Calculated properties

Task: estimate the HSE06//r2SCAN+rVV10 result for the removal of one surface atom as SiBr2(g) on Si(111), with one H on each top Si atom, after replacing 2.6 H per nm² by Br (1.15 nm² cell) (remark: not checked against measurements; an upper bound).
Answer: energy required for removal at the least strongly held site found, any ligands being taken from the surface 6.41 eV